First-principles data

isolated neutral B–Rb atom pair, spin-polarized (unrestricted), lowest state found by scalar-relativistic r2SCAN -> net number of unpaired spins (1.5 Å apart) 2, net number of unpaired spins (1.6 Å apart) 2, net number of unpaired spins (1.8 Å apart) 2, net number of unpaired spins (2 Å apart) 2, net number of unpaired spins (2.2 Å apart) 2, net number of unpaired spins (2.4 Å apart) 2
bare Ta(110), ordered monolayer of the thiol C4H10S (R-SH → RS* + ½ H2, R = butyl) by rev-vdW-DF2 (remark: this kind of calculation missed its lab check) -> packing density with the lowest energy per molecule (out of 3.72, 4.35 and 5.21) 3.72 molecules/nm²
gas-phase dissociation VCl3(SMe)⁻ → VCl2(SMe)⁻ + Cl by ωB97M-V//ωB97X-D3(BJ) (remark: not checked against measurements; far from the other functionals) -> dissociation energy at 0 K 4.18 eV
amorphous InGaZnO4 of low density (4.75 g/cm³), O atom (bonded to 2 In and 1 Ga; 3.63 Å from the defect) at an O vacancy (charge 0; the missing O was bonded to 3 In; nearest metals In at 1.9 Å, In at 2.0 Å, In at 3.0 Å, Zn at 3.3 Å and In at 3.6 Å) by LAK on r2SCAN geometries (remark: such values missed their lab check; a learned potential made the glass; the sign means little, as η is near 1) -> quadrupole coupling C_Q of ¹⁷O -3.44 MHz
isolated neutral Mo–Tc atom pair, spin-polarized (unrestricted), lowest state found by scalar-relativistic MP2 (remark: unlike r2SCAN's) -> net number of unpaired spins (0.45 Å apart) 1, net number of unpaired spins (0.5 Å apart) 1, net number of unpaired spins (2 Å apart) 3
fluorinated monoclinic HfO2(-111), with 18.3 F per nm², surface Hf atom (bonded to 3 O and 4 F, and to I of the adsorbate; 1.9 Å below the adsorbate-free surface's top heavy atom) beside reacted HfI4 (split into HfI3 (on F) and I (on Hf)), coverage 0.76 per nm² by PBEsol ΔSCF on r2SCAN+rVV10 geometries (remark: its lab check passed, but had no case like this; the surface is metastable, as it has a lower form; its calibration, in a metal, may not carry over; other products may be lower; less sure, as electrons probably drifted into a level that the hole pulls down; less sure for a transition metal in a compound) -> core-level Hf 4f7/2 binding energy (from the vacuum level of the adsorbate-free surface, calibrated to one measured line) 23.69 eV
hydroxylated (-111) surface of monoclinic ZrO2 with 4.5 bridging OH groups per nm², band of the bend of OH bonded to two Zr (the higher in wavenumber of 2 such; 5 modes per cell) at the reacting site before the step O-H* + HfCl4 → O-HfCl3* + HCl, 1.3 nm² supercell by r2SCAN+rVV10 (remark: such values missed their lab check in r2SCAN+rVV10) -> harmonic wavenumber of the band's lowest mode 763 cm-1, harmonic wavenumber of the band's highest mode 784 cm-1
amorphous In-Ga-Zn oxide (In:Ga:Zn = 1:1:2), O atom (neighbours Ga at 1.80 Å (which has 4 O), Zn at 1.87 Å (4 O), In at 2.14 Å (6 O)), defect-free, quenched sample 4 by HSE06 ΔSCF on r2SCAN geometries (remark: not checked against measurements; a learned potential made the glass) -> core-level O 1s binding-energy shift (relative to its element's mean in the defect-free film) 0.21 eV
wurtzite beryllium oxide (P63mc), C_Be defect, defect charge -4, off-center C resembling an interstitial next to a vacancy, scattering by free carriers excluded, 1e20 defects per cm³ by HSE06 (partly with r2SCAN force constants) + T-matrix and Boltzmann transport (remark: the same calculation in r2SCAN missed its lab check on dopants that give free carriers) -> mean phonon-defect scattering rate from the mass change alone (3 THz) 0.0052 ns⁻¹, mean phonon-defect scattering rate from the mass change alone (4 THz) 0.017 ns⁻¹, mean phonon-defect scattering rate from the mass change alone (6 THz) 0.097 ns⁻¹, mean phonon-defect scattering rate from the mass change alone (8 THz) 0.38 ns⁻¹, mean phonon-defect scattering rate from the mass change alone (12 THz) 3.1 ns⁻¹, mean phonon-defect scattering rate from the mass change alone (16 THz) 3.2 ns⁻¹
a-In-Ga-O (cation ratio In:Ga = 1:2), O atom (bonded to 2 In and 2 Ga at 1.87 to 2.41 Å), melt-quench model no. 2, without defects by LAK on r2SCAN geometries (remark: such values missed their lab check; a learned potential made the glass) -> quadrupole coupling C_Q of ¹⁷O -2.26 MHz
gas-phase dissociative ionization e⁻ + BF3(thf) → BF3 + THF⁺ + 2 e⁻, thf: tetrahydrofuran by r2SCAN-D4//ωB97X-D3(BJ) (remark: not checked against measurements) -> thermochemical threshold energy at 0 K 9.66 eV
elementary step CH3C(CH)OH* + * → CH3C(C)OH* + H* on Cu(111) by harmonic transition-state theory on rev-vdW-DF2 (remark: this method missed its lab check on barriers) -> log10 of the forward rate constant in s⁻¹ (200 °C) 4.4, log10 of the forward rate constant in s⁻¹ (300 °C) 5.9, log10 of the forward rate constant in s⁻¹ (400 °C) 7.0, log10 of the backward rate constant in s⁻¹ (300 °C, per site at unit coverages) 7.5